Calculated properties

Task: estimate the r2SCAN+rVV10 result for layered hexagonal AlN alloyed with Mg and Ti (16.7% and 16.7% of the cation sublattice, respectively), flat layers imposed (on a wurtzite-phase (0001) template at 0% epitaxial strain, single quasirandom Al32Mg8Ti8N48 supercell) (remark: not checked against measurements).
Answer: total energy difference with respect to the wurtzite-phase film 252.8 meV per formula unit

Task: estimate the DFT (LDA) result for layered hexagonal GaN alloyed with Mg and Hf (8.33% and 8.33% of the cation sublattice, respectively), flat layers imposed (on a wurtzite-phase (0001) template at +2% epitaxial strain, single quasirandom Ga40Mg4Hf4N48 supercell) (remark: not checked against measurements).
Answer: total energy difference with respect to the wurtzite-phase film 338.1 meV per formula unit